At the G₀W₀@r2SCAN (with r2SCAN's spin-orbit coupling added) level, Cs2HgCd2Te4 in Ibam shows a calculated least direct gap by G0W0 with spin-orbit coupling of 2.33 eV and a calculated excess of the least direct gap over the band gap by G0W0 with spin-orbit coupling of 0.00 eV.

According to G₀W₀@r2SCAN (with r2SCAN's spin-orbit coupling added), HfTiMoO7 in P21/m has a calculated least direct gap by G0W0 with spin-orbit coupling of 3.91 eV and a calculated excess of the least direct gap over the band gap by G0W0 with spin-orbit coupling of 0.00 eV.

At the G₀W₀@r2SCAN level, BeSiN2 in Pca21 shows a calculated least direct gap by G0W0 with spin-orbit coupling of 6.67 eV and a calculated excess of the least direct gap over the band gap by G0W0 with spin-orbit coupling of 0.00 eV.

According to G₀W₀@r2SCAN (with r2SCAN's spin-orbit coupling added), HfGeO4 in I41md has a calculated least direct gap by G0W0 with spin-orbit coupling of 4.29 eV and a calculated excess of the least direct gap over the band gap by G0W0 with spin-orbit coupling of 0.00 eV.